decomposition of adsorbed Mo(NH₂)(CO)₄ to adsorbed Mo(CO)₄ and NH₂ over the Mo/N-terminated (001) surface of β-Mo₂N by RPBE//rev-vdW-DF2 (remark: a ligand is bound by another atom than usual; the top lies below the separated reactants or products) → activation barrier relative to the adsorbed reactant 0.75 eV
amorphous In-Ga-Zn-O (In:Ga:Zn = 1:2:1), O atom (bonded to 1 In, 1 Ga and 1 Zn; 3.67 Å from the defect) at interstitial H (charge -1; as H on metal; nearest metals In at 1.7 Å, Ga at 2.5 Å, Ga at 3.1 Å, Ga at 3.1 Å and In at 3.2 Å) by LAK on r²SCAN geometries (remark: such values missed their lab check; a learned potential made the glass; usually not the lowest form at this charge) → ¹⁷O NMR quadrupolar coupling parameter C_Q -4.47 MHz